First-principles data

An O atom (in O2; bonded to O, and to Si of the surface) of reacted O3 (split into O (on Si) and O2 (on N and Si)) on bare β-Si3N4(0001) (coverage 0.67 per nm²) was studied in r2SCAN ΔSCF on r2SCAN+rVV10 geometries (remark: not checked against measurements; the surface is metastable, as it has a lower form; other products may be lower), where its initial-state part of the O 1s shift (relative to O bonded to 2 O in gaseous O3) equals -7.01 eV.
the oxidative reaction between the HO2⁻ ion and the Ge–H bond of GeH(SiH3)(OH)–H (model cluster for SiGe) in aqueous medium (with 3 extra explicit solvent waters and 1 molar etchant, an alternative (concerted oxidation) to the lowest-lying pathway found) was studied in PBE0-D3(BJ)/SMD//B3LYP-D4 (remark: this method missed its lab check; ωB97M-V's barriers for Ge and SiGe are far above those from measured etch rates), where its maximum Gibbs energy rise from the reactants or any minimum to a later transition state at 25 °C equals 107.5 kJ/mol.